Calculated properties

Calculations on the band of the bend of OH bonded to Si (the lower in wavenumber of 2 such; 2 modes per cell) at the reacting site before the step O-H* + O-HfCl3* → (O)2HfCl2* + HCl (earlier: HfCl4 binds at O-H and loses Cl as HCl) on amorphous SiO2 with 4.1 OH/nm² (1.5 nm² cell) with GGA-PBEsol (remark: not checked against measurements; one small patch, and a learned potential made the glass) yield an integrated IR absorption intensity per cell, polarised along the surface normal of 18 km/mol.